{"formula": "SiO2/4H-SiC (polar faces, model 4)", "case": "C atom (bonded to 3 Si at 1.83 to 1.84 Å; 0.0 Å from the defect's centre; 1.0 Å into the 4H-SiC from the interface at the C face (000-1) of 4H-SiC) at a C dangling bond (backed by three Si) (charge 0; spin moment 1 μB; 1.0 Å into the 4H-SiC from the interface at the C face (000-1) of 4H-SiC) in a stack", "xc": "hybrid DFT (HSE06)", "remark": "one small model of the interface", "intrinsic-atomic-orbital (IAO) charge of C (ground state) [e]": -0.84}